First-principles data

At the DFT (r2SCAN) level, Hf3NbCN3 (Pm-3m) shows a density of 12.29 g/cm3, an average nearest-neighbor distance ⟨d$_{NN}$⟩ of 2.259 Å, a lattice parameter along the a axis of 4.518 Å and a Nb-site bond length averaged over the 6 nearest neighbours of 2.259 Å. At the hybrid DFT (HSE06) level, monoclinic Au$_{4}$Sc (C2/m) shows a density of states within about 0.4 eV of the Fermi energy of 0.218 states/eV per atom. According to rigid-ion Morse (force field), Sc2SrSnO6 (R3) has an atomic volume of 12.9 Å^3/atom. At the MEAM (force field) level, hexagonal Al$_{2}$Pd (P$\bar{6}$2m) shows an isotropic shear modulus μ (Hill approximation) of 43.42 GPa, an aggregate Young's modulus Y (VRH) of 117.1 GPa, a total energy with respect to the Fm$\bar{3}$m structure of -158.0 meV/atom, a ν$_{VRH}$ of 0.348, a speed of sound (longitudinal, polycrystalline) of 5.428 km/s and a polycrystalline transverse sound velocity of 2.621 km/s. At the hybrid DFT (HSE06) level, Ga5BP6 (Pmm2) shows a computed energy band gap of 1.74 eV. At the MACE-MPA-0 (machine-learned potential) level, tetragonal InIrRhZr (I$\bar{4}$m2) shows a heat of formation of -0.68 eV atom⁻¹. At the DD-RSH-CAM level, tetragonal SiC (carborundum) (P4$_{2}$/mnm) shows a computed energy band gap of 3.22 eV. Experimentally, SiC (α, P63mc) has a band gap of 2.99 eV (300 K). According to DFT (r2SCAN), orthorhombic AlF$_{5}$Sn (Immm) has a computed minimum vertical band gap of 4.583 eV. According to r2SCAN+SOC, hexagonal B$_{2}$Nb$_{4}$SnTe (P$\bar{6}$m2) (-2.4% uniaxial strain along [11-20]) has a density of states within about 0.2 eV of the Fermi energy of 0.406 states/eV per atom, an E(ε) − E(0) of 5.910 meV/atom and a σ (uniaxial, tension positive) of -4.832 GPa. At the vdW-DF-cx level, cubic IrMnNbRu (F$\bar{4}$3m) shows a computed energy band gap of 0.00 eV. According to PET-OMAD-S (machine-learned potential), orthorhombic NbGe$_{2}$ (niobium digermanide) (Fddd) has an isotropic shear modulus μ (Hill approximation) of 101.2 GPa, an aggregate Young's modulus Y (VRH) of 246.1 GPa, a ν$_{VRH}$ of 0.215, a speed of sound (longitudinal, polycrystalline) of 5.800 km/s, a polycrystalline transverse sound velocity of 3.493 km/s and a Θ$_{D}$ (elastic) of 457.4 K. According to DFT (r2SCAN), Ru4NiPt3P4 (P-43m) has a lowest ω$_{opt}$(Γ) (< 0 if imaginary) of 70.29 cm⁻¹.